First-principles data

Crystal	Space group	System	Method	d_min(B–X) in bulk, X = any neighboring atom, charge state -1 [Å]	Löwdin charge of B in the bulk, charge state -1 [e]
SiC	F-43m, #216	B_Si at the Si core of the 90° Shockley partial dislocation, Burgers vector 1/6⟨112⟩, line along ⟨110⟩, glide plane (111), core structure: glide set, with the double-period reconstruction, one defect per 12.3 Å of line	r²SCAN	1.77	0.10